Simulation summary

r²SCAN+rVV10 gives monoclinic (P21/c) Hf0.5Zr0.5O2 with Mg on 3.12% of the cation sites, compensating vacancies on 1.56% of the O sites and uncompensated vacancies on 3.12% of the O sites (stress-free, one quasi-random Zr16Hf15MgO61 cell) a mean Bader charge on Mg atoms of 1.77 e, a mean Bader charge on Hf atoms of 2.68 e, a mean Bader charge on Zr atoms of 2.56 e and a mean Bader charge on O atoms of -1.36 e.
r²SCAN+rVV10 predicts that vacancy-compensated Mg-doped HfO2 (monoclinic, P21/c) with 3.12% Mg on cation sites and 1.56% vacancies on O sites (stress-free, one quasi-random Hf31MgO63 cell) has a mean Bader charge on Mg atoms of 1.77 e, a mean Bader charge on Hf atoms of 2.72 e and a mean Bader charge on O atoms of -1.37 e.